Computed values

Crystal & Space group & System & Method & Remark & Result \\
\hline
Mn$_2$Co$_2$MgO$_8$ & Imm2 & temperature: 300, mass of: Mg, mass: 200.0 & Boltzmann equation in r2SCAN+U, with Mg's mass set to 200 & without scattering by spins & directionally averaged κ$_L$ at 300 K from the r2SCAN+U phonon BTE with one element's mass altered 22.55 W/m·K; κ$_L$ along the highest-κ$_L$ direction with one element's mass modified (BTE, r²SCAN+U, 300 K) 25.29 W/m·K; minimum over directions of the lattice thermal conductivity κ$_l$ at 300 K from r2SCAN+U Boltzmann transport with mass substitution on one element 20.17 W/m·K; κ$_L$,max/κ$_L$,min at 300 K with the mass of one element modified (r²SCAN+U, BTE) 1.25; average isotopically pure lattice thermal conductivity at 300 K (BTE, r2SCAN+U, atomic mass of one element modified) 24.13 W/m·K; a-axis phonon thermal conductivity κ$_{ph}$ at T = 300 K (Boltzmann transport, r2SCAN with Hubbard U, one element's mass artificially changed) 22.20 W/m·K \\
Zr$_2$BiO$_2$ & I4/mmm & (001) surface & r2SCAN+rVV10 & - & vacuum work function 5.12 eV \\
OsPa$_2$ & I4/mcm & (211) surface & r2SCAN+rVV10 & - & surface formation energy 1.91 J m-2 \\
CuPt$_7$ & Fm$\bar{3}$m & - & r2SCAN meta-GGA & - & magnetic moment per atom 0.00 μB/atom \\
AlCuY & P$\bar{6}$2m & - & r2SCAN meta-GGA & - & volumetric mass density 5.22 g cm⁻³; energy above the convex hull of competing phases -49 meV atom⁻¹; cohesive energy (E$_{coh}$) 4.36 eV/atom; total density of states (TDOS) at E$_F$ 0.60 per eV per atom \\
AlCuGeSe$_4$ & I$\bar{4}$ & - & perturbation theory (r2SCAN) & - & ε$_∞$ (AMSET input) 8.3 \\
PtZrSi & Pnma & - & r2SCAN meta-GGA & - & elastic shear modulus 109 GPa; Young's modulus E 275 GPa \\
Ni$_3$K$_2$F$_8$ & R$\bar{3}$m & - & r2SCAN+U & - & elastic shear modulus 20 GPa; Young's modulus E 52 GPa \\